Simulation summary

Task: estimate the r2SCAN result for an O atom (bonded to 2 In and 1 Zn; 3.54 Å from the defect) at interstitial H (charge -1; as a hydroxyl; nearest metals Ga at 2.4 Å, Zn at 2.8 Å, In at 2.9 Å, Ga at 3.0 Å and Ga at 3.2 Å) in amorphous InGaZnO4 of low density (5.24 g/cm³) (remark: such values missed their lab check; a learned potential made the glass; it may ionize in a larger cell; metals trap two of the electrons, and in HSE06 such forms are almost never as stable as charge +1; includes a lasting rearrangement of the glass).
Answer: NQCC C_Q for ¹⁷O 4.38 MHz and asymmetry ηQ of the quadrupole coupling tensor 0.59